Computed values

[one-shot HSE06 on r2SCAN+rVV10 orbitals and geometries] a free-standing (100) film of 6 cation layers cut from polar orthorhombic (Pca21) ZrO2, polar axis c, 1×2 cell, bare, doped with 2 N for O and 1 O vacancy per 51 Å² cell, dopants in the second cation layer (remark: not checked against measurements; the doped film is only metastable): dopant solution energy referenced to NH₃ (taken up) and H₂O (released) = 2.757 eV per N
[one-shot HSE06 on r2SCAN+rVV10 orbitals and geometries] a free-standing (001) film of 6 cation layers cut from polar orthorhombic (Pca21) HfO2, polar axis c, 1×2 cell, with 2 × (OH⁻ added on the positive face and H⁺ added on the negative face), doped with 1 N for O and 1 F for O per 52 Å² cell, dopants in the outermost cation layer at the polarization's negative face (remark: not checked against measurements): solution energy (taking up HF and NH3 and giving off H2O) = 0.027 eV per N
[r2SCAN+rVV10] m-Hf₀.₅Zr₀.₅O₂ (1̄11) slab in vacuum (P21/c, 6 cation layers), Hf and Zr in alternate planes, bare, doped with 2 N for O and 1 O vacancy per 44 Å² cell, dopants in the second cation layer (remark: not checked against measurements; includes a move of the O vacancy to the surface): dopant solution energy referenced to NH₃ (taken up) and H₂O (released) = 2.827 eV per N, doping-induced shift of the dopant-side vacuum level relative to the far-side vacuum level = -0.56 eV